According to r²SCAN+rVV10, interstitial Au in rhombohedral Bi2Te3 in R-3m has a Q_Bader(Au), q = +1 of -0.30 e and a Q_Bader(Au), q = -1 of -0.43 e.